First-principles data

Task: estimate the DFT-PBEsol result for Mg₂Sn₅S₅Se₂ in #160 (biaxially strained by -0.8% in the (101̄0) plane).
Answer: electronic DOS in a window of about ±0.4 eV centered on the Fermi energy 0.076 states/eV per atom, energy relative to the unstrained structure 0.885 meV/atom and mean in-plane stress σ_∥ (positive = tensile) -0.797 GPa

Task: estimate the hybrid DFT (HSE06) result for MgSb4O8 in P-1 (on the lattice of MgBi4O8).
Answer: average distance from each atom to its closest neighbor 2.048 Å and mean bond length between the Sb site and its 6 nearest neighbours 2.325 Å

Task: estimate the hybrid DFT (HSE06) result for magnesium aluminate spinel (biaxially strained by -1.5% in the (110) plane).
Answer: m_e* 0.39 m_0

Task: estimate the PET-OMat-S (machine-learned potential) result for AgCu2Sn4 in C2/m (remark: without LO-TO splitting).
Answer: top zone-centre optical mode 144 cm-1